Q: What does r2SCAN meta-GGA give for trigonal BaCuTeO6 [P312]?
A: The elastic shear modulus is 40.1 GPa, the elastic modulus is 105 GPa, the ν is 0.31, the crystal density is 5.32 g/cm³, the modulus of hydrostatic compression is 90.6 GPa and the universal elastic anisotropy (A_U) is 0.99.